OFR2 gives Sr2ScWS3O3 [Cm] a formation energy from the elements of -2.24 eV/atom. HSE06 gives TiOs2Sn [Fm-3m] (at the lattice parameters of TiOs2Ge) (remark: without LO-TO splitting) a highest phonon wavenumber at q = 0 (without LO–TO splitting) of 291 1/cm.